compound, symmetry, method, heat of formation [eV atom⁻¹]
trigonal Cs3BiU2Se9, P-3m1, r²SCAN+rVV10, -1.15